| compound | symmetry | functional | result |
|---|---|---|---|
| Na3Sr(SO4)2F | No. 42 | PBEsol | density 2.92 g/cm3 |
| ZrRuSi | No. 189 | PBE | density 7.61 g/cm3; formation energy with respect to competing phases 8 meV atom⁻¹; cohesive energy per atom 6.78 eV/atom; electronic density of states at the Fermi level N(EF) 0.46 per eV per atom |